Simulation summary

Ca$_2$MgNiO$_6$ (space group #123)
functional: DFT-PBEsol
electronic DOS in a window of about ±0.2 eV centered on the Fermi energy: 0.629 states/eV per atom
spin polarisation in the vicinity of the Fermi level: -68.65 %

Li$_2$AgHF$_2$ (space group #164), +1.5% biaxial strain parallel to (0001)
functional: WC
remark: doubtful
electronic DOS in a window of about ±0.2 eV centered on the Fermi energy: 0.070 states/eV per atom

RuMoCN (space group #187), at p = 6 GPa
functional: DFT-PBEsol
electronic DOS in a window of about ±0.2 eV centered on the Fermi energy: 0.667 states/eV per atom

CdHgO$_2$ (space group #123)
functional: DFT (LDA)
electronic DOS in a window of about ±0.2 eV centered on the Fermi energy: 0.169 states/eV per atom
Fermi-surface average of v$_F$: 3.727 10⁵ m/s

PtSn$_4$ (space group #68), -0.75% biaxial strain parallel to (001)
functional: DFT (LDA)
electronic DOS in a window of about ±0.2 eV centered on the Fermi energy: 0.294 states/eV per atom
strain-induced change in total energy: 1.116 meV per atom
average in-plane normal stress (+ tensile, − compressive): -1.134 GPa

TaNbC$_2$ (space group #123), keeping the TaNbN$_2$ lattice
functional: DFT-r2SCAN
electronic DOS in a window of about ±0.2 eV centered on the Fermi energy: 0.304 states/eV per atom

rock-salt VN (space group Fm-3m)
functional: TPSS
electronic DOS in a window of about ±0.2 eV centered on the Fermi energy: 0.833 states/eV per atom
Fermi-surface average of v$_F$: 4.261 10⁵ m/s

Zr$_4$Al$_3$ (space group #191), +2.4% biaxial strain parallel to (0001)
functional: PW91
electronic DOS in a window of about ±0.2 eV centered on the Fermi energy: 0.506 states/eV per atom

Ti2CN (space group Pmmn), +1.6% uniaxial strain along [010], other dimensions held
functional: SCAN
electronic DOS in a window of about ±0.2 eV centered on the Fermi energy: 0.284 states/eV per atom

TiAl2 (space group Cmmm), +3.6% shear strain between [010] and [100]
functional: DFT-r2SCAN
electronic DOS in a window of about ±0.2 eV centered on the Fermi energy: 0.394 states/eV per atom
strain-induced change in total energy: 5.604 meV per atom
shear stress: 3.226 GPa

LaInPb (space group #109)
functional: DFT (LDA)
electronic DOS in a window of about ±0.2 eV centered on the Fermi energy: 0.632 states/eV per atom

SnSi3C2Ge2 (space group Pmm2), +2.4% biaxial strain in the (100) plane, other dimensions held
functional: DFT-PBE
electronic DOS in a window of about ±0.2 eV centered on the Fermi energy: 0.231 states/eV per atom